formula	space group	case	theory	result	experiment
Rh2In3	P-3m1	at 4 GPa	vdW-DF-cx	DOS near EF (about ±0.2 eV) 0.623 states/eV per atom	-
InPd	P63/mmc	-	HSE06	DOS near EF (about ±0.2 eV) 0.330 states/eV per atom	-
AlMgPt6	P4/mmm	-	r2SCAN	DOS near EF (about ±0.2 eV) 0.683 states/eV per atom	-
MnTe2	P-3m1	-	LDA (VWN)	DOS near EF (about ±0.2 eV) 0.723 states/eV per atom; mean Fermi speed 3.710 10⁵ m/s; spin polarization ratio near the Fermi energy -2.91 %; max. atomic spin moment ms 2.905 μ_B	MnTe2 (pyrite, Pa-3): ordered moment 5 μB (for Mn)